Calculated properties

(2×1)-reconstructed Si(100) surface with each dimer atom capped by a single H, gain peak (mostly the antisymmetric deformation of CH3 bonded to O) in the infrared difference spectrum (after less before, reacting groups only, field normal to the surface, 20 cm-1 line width) of the step Si-H* + SiPh(OMe)3 → Si-SiPh(OMe)2* + MeOH, 1.2 nm² per periodic cell / r2SCAN+rVV10 (remark: not checked against measurements; the product may have lower forms) / infrared intensity gained (per cell, as that of one line of the same height): 4.5 km/mol
CH2CCH2 adsorbed on Al-terminated NiAl(100) / r2SCAN+rVV10//rev-vdW-DF2 (remark: the same calculation in rev-vdW-DF2 missed its lab check) / adsorption energy (negative if bound): -3.07 eV / formation energy (against CH4(g) and H2(g)): 2.13 eV
HfSiO4 (I41/amd), Ti on Hf's site next to a vacancy of O, charge +1, spin 1/2, about Cs symmetry, nucleus: Si with 4 O at 1.63 to 1.65 Å, 3.56 Å from the atom with the most spin / PBEsol on HSE06 geometries / net spin on the atom (in its Voronoi cell): 0.003 electrons
phosphorus substituted for aluminum at the coincidence-site-lattice (CSL) interface of RuAl(110) and Ti(0001), one solute per 1.26 nm² of interface, lattice-matched at 10:18 surface cells with a 5.3° twist, mismatch strain of -2.2% and -4.2% taken up by Ti / PBEsol (remark: the same calculation in r2SCAN missed its lab check; an idealized interface, with no sites tried inside the Ti; the conductor would break within itself first) / Rice-Wang change in the work of separation per solute atom (negative if embrittling) (solute on the RuAl fracture surface): -0.42 eV
α-cristobalite SiO2(101) with 4.9 single silanols per nm², band of the Si-O stretch of OH bonded to Mo and Si (one mode per cell) at the reacting site after the step O-MoOCl3* + H → O-MoOCl2* + HCl (earlier: MoOCl4 binds at O-H and loses Cl as HCl), 1.6 nm² cell / PBEsol (remark: such values missed their lab check in r2SCAN+rVV10; the product may have lower forms; less sure, as it couples to atoms that were held) / harmonic wavenumber: 820 cm-1
amorphous gallium-zinc oxide (1:2 Ga:Zn), O atom (bonded to 2 Ga and 1 Zn; 3.32 Å from the defect) at an O vacancy holding two H (charge +2; as one H on metal and a hydroxyl; the missing O was bonded to 4 Zn; nearest metals Zn at 1.8 Å, Zn at 1.9 Å, Zn at 2.1 Å, Zn at 2.4 Å and Zn at 3.4 Å) / HSE06 on r2SCAN geometries (remark: such values missed their lab check; a learned potential made the glass) / quadrupole coupling C_Q of ¹⁷O: 4.82 MHz
rhodium silicide (Pnma), Ta substitutional on Rh / PBEsol on r2SCAN geometries (remark: not checked against measurements; may not be converged with the cell's size) / solution energy (against bulk Ta and bulk Rh): 2.07 eV
Mo2C (Pbcn), interstitial Au / r2SCAN / Bader charge of Au: -1.12 e / magnetic moment of Au: 0 μB / relaxation volume: 22.9 Å³ / shortest Au-Mo distance: 2.39 Å
bare Co(0001), ordered monolayer of the alkyne C8H6 (R-C≡CH → RCC* + ½ H2, R = phenyl), 3.17 molecules per nm², 1 per cell / rev-vdW-DF2 / mean number of bonds to the surface: 6 per molecule / mean bond length from the molecule's C to the surface's Co: 2.01 Å
the gas-phase dissociative ionization e⁻ + NbHEt4 → NbEt4 + H⁺ + 2 e⁻ / r2SCAN-D4//ωB97X-D3(BJ) (remark: not checked against measurements) / thermochemical threshold energy at 0 K: 15.99 eV
cubic diamond (carbon), As at a substitutional site adjacent to Mg at a substitutional site, charge +1, atom: As with 6 C at 1.86 to 2.32 Å and 1 Mg at 2.21 Å, part of the defect / HSE06 ΔSCF on r2SCAN geometries (remark: such values missed their lab check; one k-point can split like atoms by about 0.3 eV) / core-level As 3d binding-energy shift (relative to As on C's site at charge +1): -0.74 eV
IGZO (P2/m), N substitutional on O adjacent to a Sn substitutional on In, with cation ordering, the In site having 6 O at 2.19 Å on average and the O site 1 Ga + 3 In at 2.15 Å on average, spin moment 1 μB at charge +3 and 2 μB at charge +2, metastable form taken at charge +2 / HISS (remark: it has rearranged away from the named sites; one charge is never the lowest (negative U); the pair isn't bound at some charges; such values missed their lab check) / vertical photoionization energy (electron release from charge +2): 2.17 eV / vertical emission energy if radiative (hole capture at charge +2): 1.87 eV
gas-phase ion-pair formation e⁻ + Sc(NH2)(OiPr)2 → Sc(NH2)(OiPr)⁺ + OiPr⁻ + e⁻ / B2GP-PLYP-D3(BJ)//ωB97X-D3(BJ) (remark: not checked against measurements) / thermochemical threshold energy at 0 K: 9.03 eV
hydroxylated rutile SnO2(110), with 4.7 terminal OH and 4.7 bridging OH per nm², etch step *Sn + *OH + HBr(g) → *Sn-Br + H2O(g) (HBr turning OH into H2O), A_cell = 1.29 nm² / r2SCAN+rVV10 (remark: sensitive to the slab's thickness) / zero-point correction to the adsorption energy before reaction: 0.04 eV / zero-point correction to the reaction energy (from the separated reactants to the separated products): 0.05 eV
boron nitride (F-43m), S substitutional on N adjacent to a N vacancy, at the energy minimum of the migration path / r2SCAN (remark: the pair may not be bound; not checked against measurements) / lowest principal value of the elastic dipole (positive if it expands the crystal) (charge +2, Fermi level at the valence band top): 11.4 eV / middle principal value of the elastic dipole (positive if it expands the crystal) (charge +2, Fermi level at the valence band top): 25.2 eV / highest principal value of the elastic dipole (positive if it expands the crystal) (charge +2, Fermi level at the valence band top): 27.1 eV
interstitial H defect in the near-interface region of a SiO2/4H-SiC(11-20) stack, 1.5 Å into the 4H-SiC from interface 1, bonded to 1 C + 1 Si at charge +1, bonded to 2 Si at charge -1, Fermi level at the VBM of 4H-SiC, against H2 molecules / r2SCAN (remark: one site in one model; not checked against measurements) / formation energy (charge +1): 0.48 eV / formation energy (charge 0): 2.15 eV / formation energy (charge -1): 3.65 eV
MgZn3Se4 (P-43m), Li substitutional on Zn, alloy with ordered site occupancies / r2SCAN with HSE06 band edges + a polaron self-interaction correction (remark: may be too deep; the host's gap may be too narrow; this method missed its lab check) / transition level above valence band (0/-1): 0.40 eV / transition level below conduction band (0/-1): 2.24 eV
bare (0001) face of beta-Si3N4, N atom (in C10H29N5Ta; bonded to 2 C and Ta, and to Si of the surface; N-C 1.48 to 1.49 Å, N-Ta 2.58 Å, N-surface Si 1.80 Å) of reacted Ta(NMe2)5 (split into C8H23N4Ta (on N and Si), H (on N) and C2H6N (on Si)), surface coverage 0.67 nm⁻² / HSE06 ΔSCF on r2SCAN+rVV10 geometries (remark: its lab check passed, but had no case like this; the surface is metastable, as it has a lower form; other products may be lower) / core-level N 1s binding energy (from the vacuum level of the adsorbate-free surface, calibrated to one measured line): 404.95 eV / core-level N 1s binding-energy shift (relative to the substrate's own line): 2.29 eV
amorphous indium-zinc oxide (2:1 In:Zn), In atom (bonded to 5 O; 2.93 Å from the defect) at an O vacancy (charge +2; the missing O was bonded to 2 In and 1 Zn; nearest metals Zn at 1.5 Å, In at 2.1 Å, Zn at 2.7 Å, In at 2.9 Å and Zn at 3.1 Å) / HSE06 on r2SCAN geometries (remark: such values missed their lab check, which had only other elements; a learned potential made the glass; the sign means little, as η is near 1) / quadrupole coupling C_Q of ¹¹⁵In: -251 MHz
initially clean monoclinic WO3(001) with 3.7 O per nm² each replaced by 2 F, reaction O(surface) + F2(g) → 2 F(surface) + 1/2 O2(g), 1.08 nm² slab cell / RPBE//r2SCAN+rVV10 (remark: not checked against measurements; a rebuilt layer, which a real surface needn't reach) / mean reaction energy (from zero up to this coverage): -3.20 eV
Ir(111), with a quarter layer of O in fcc hollows (2×2), band of the O-H stretch of weakly hydrogen-bonded OH bonded to two Ir (one mode per cell) at the reacting site after the step Ru(EtCp)2 → C14H17Ru* + H* (Ru(EtCp)2 dissociates at a C-H bond of an ethyl's CH3), 1.0 nm² per periodic cell / rev-vdW-DF2 (remark: not checked against measurements; the product may have lower forms) / infrared intensity (per cell, field normal to the surface): 4.5 km/mol
Ga atom dissolved interstitially in amorphous HfO2, total charge +3, sample mean over the set of cells / HSE06 on r2SCAN geometries (remark: not checked against measurements; a learned potential made the glass; may be too low, as a lower state was found; a lower path may be missing; a saddle is unconfirmed) / barrier to migrate 10 Å from its lowest site: 3.72 eV
amorphous gallium-zinc oxide (5:1 Ga:Zn), O atom (of a hydroxyl; neighbours Ga at 1.89 Å (which has 4 O), Ga at 1.92 Å (4 O); H at 0.972 Å; 0.97 Å from the defect) at interstitial H (charge +1; as a hydroxyl; nearest metals Ga at 2.4 Å, Ga at 2.5 Å, Ga at 2.9 Å, Ga at 3.1 Å and Zn at 3.3 Å) / LAK with a full core hole on r2SCAN geometries (remark: such values missed their lab check; a learned potential made the glass) / shift of the onset of the O K-edge absorption (relative to the same atom without the defect): 2.05 eV / shift of the centroid of the O K-edge absorption (relative to the same atom without the defect): 0.95 eV
ligand-exchange intermediate for HfI4(g) + BCl3(g) → HfClI3(g) + BCl2I(g), singlet, with both the reactant and the product bonds / r2SCAN-D4//ωB97X-D3(BJ) (remark: not checked against measurements) / enthalpy at 298 K relative to the separated reactants: 14.3 kJ/mol
pristine Al(111), band of the skeletal bend at CH bonded to two C (mixed with the skeletal bend at CH bonded to Al and two C; the lower in wavenumber of 2 such; one mode per cell) at the reacting site after the step RuCp2 → Ru(C5H5)* + C5H5*, 1.1 nm² per periodic cell / r2SCAN+rVV10 (remark: not checked against measurements; the product may have lower forms) / infrared intensity (per cell, field normal to the surface): 0.1 km/mol
amorphous indium-zinc oxide (1:5 In:Zn), O atom (bonded to 1 In and 3 Zn; 3.89 Å from the defect) at interstitial H (charge +1; as a hydroxyl; nearest metals Zn at 2.4 Å, Zn at 2.4 Å, Zn at 2.5 Å, Zn at 2.8 Å and Zn at 2.8 Å) / r2SCAN (remark: not checked against measurements; a learned potential made the glass; without the cell's charged background, about 0.2 eV higher per unit of positive charge; with the core hole its sign may differ) / initial-state O 1s binding-energy shift (relative to its element's mean in the defect-free film): -0.12 eV / initial-state O 1s binding-energy shift (relative to the same atom without the defect): 0.53 eV
alpha-alumina (R-3c), C substitutional on Al adjacent to a La substitutional on Al, charge +2, spin 1/2, about C1 symmetry, nucleus: Al with 5 O at 1.79 to 1.97 Å, 2.69 Å from the atom with the most spin / HSE06 / quadrupole coupling eQVzz/h of ²⁷Al: 6.84 MHz / field-gradient asymmetry η: 0.78 / net spin on the atom (in its Voronoi cell): -0.004 electrons / net s spin on the atom (in its PAW sphere): -0.001 electrons / net p spin on the atom (in its PAW sphere): -0.002 electrons / net d spin on the atom (in its PAW sphere): -0.001 electrons
Gd-doped polar orthorhombic Hf0.5Zr0.5O2 (Pca2₁) with Gd on 12.5% of cation sites and charge-compensating vacancies on 3.12% of O sites, epitaxially strained to the (111) plane of the polar phase at -2% biaxial strain, in its own lowest-energy orientation, single Hf14Zr14Gd4O62 SQS / LDA (remark: not checked against measurements; 4f levels left out) / calculated band gap (counting any defect levels): 3.7 eV
wurtzite aluminum nitride (P63mc), Y substitutional on Al adjacent to a Zr substitutional on Al, charge 0, spin 1/2, about Cs symmetry, nucleus: N with 2 Al at 1.82 Å, 1 Zr at 2.14 Å and 1 Y at 2.17 Å, 2.14 Å from the atom with the most spin / DD-PBE0 on HSE06 geometries / isotropic ¹⁴N hyperfine coupling a: -2.35 MHz / axial ¹⁴N hyperfine coupling b (A∥ = a + 2b): 2.29 MHz / quadrupole coupling eQVzz/h of ¹⁴N: -1.22 MHz / net spin on the atom (in its Voronoi cell): 0.070 electrons
CH2CHCH2 on the Si-terminated IrSi(011) surface (axes b < a < c) with a precoverage of 5.1 Cl per nm², slab cell with a surface area of 1.57 nm² / r2SCAN+rVV10//rev-vdW-DF2 (remark: the same calculation in rev-vdW-DF2 missed its lab check on clean surfaces) / formation energy (against CH4(g) and H2(g)): 2.94 eV / change in adsorption energy from the clean surface (positive if weaker): 1.03 eV
cluster of 6 cobalt atoms on the otherwise adsorbate-free (110) face of rutile TiO2, most stable structure located, not reacted with the substrate / HSE06+D3(BJ)//r2SCAN+rVV10 (remark: the same calculation in r2SCAN+rVV10 missed its lab check; another search's cluster is lower in this method; the program warned about an electronic state; depends on the slab's thickness) / binding energy per atom against free atoms (positive if bound): 2.50 eV
gas-phase dissociation PH(NEt2)2⁺ → P(NEt2)2⁺ + H / ωB97M-V//ωB97X-D3(BJ) (remark: not checked against measurements) / dissociation energy at 0 K: 1.32 eV